* ZrGe2O6 in P-31m, +4.5% shear strain between [11-20] and [0001]: HISS+SOC computed smallest valence-to-conduction band gap at the same k-point 6.294 eV
* Ga₅Al₃TeSe₇ in P3m1, no. 156, (0001)-plane biaxial strain: -1.5%: r2SCAN+D3(BJ) computed smallest valence-to-conduction band gap at the same k-point 1.042 eV
* RbK₃S₂ in P4̄m2, no. 115: TPSS computed smallest valence-to-conduction band gap at the same k-point 2.647 eV
* CaMgAsCl in R3̄m, no. 166, at p = 6 GPa: r2SCAN+D3(BJ) computed smallest valence-to-conduction band gap at the same k-point 3.024 eV